Calculated properties

We ran PBEsol on CdIn2TeSSe2 (space group P1) and found that its atomic volume is 29.1 Å^3/atom. When CsInBr2 (space group R-3m) is calculated with PBEsol, the atomic volume is 40.1 Å^3/atom. When NS2O (space group P-1) (at 8 GPa) is calculated with rVV10, the atomic volume is 14.2 Å^3/atom. We ran r2SCAN on PdNi3Si4 (space group Amm2) (-2% biaxial strain in the (100) plane) and found that its atomic volume is 11.9 Å^3/atom.